First-principles data

MgBe<sub>2</sub>Te<sub>3</sub> [Cmc2<sub>1</sub>] was studied in an optimally tuned hybrid (PBE-based), where its tuned SR EXX fraction equals 41.0 % and its Wannier function spread (tuning orbital) equals 2.75 Å².

Ca<sub>12</sub>(SO)(O<sub>2</sub>)<sub>5</sub>F<sub>12</sub> [P1] was studied in an optimally tuned hybrid (PBE-based), where its tuned SR EXX fraction equals 43.0 % and its Wannier function spread (tuning orbital) equals 2.77 Å².

chalcopyrite CuGaTe<sub>2</sub> was studied in an optimally tuned hybrid (PBE-based), where its tuned SR EXX fraction equals 27.6 % and its Wannier function spread (tuning orbital) equals 7.41 Å².

Within an optimally tuned hybrid (PBE-based), chalcopyrite CuGaS<sub>2</sub> [I-42d] is found to have a tuned SR EXX fraction of 24.9 % and a Wannier function spread (tuning orbital) of 3.65 Å².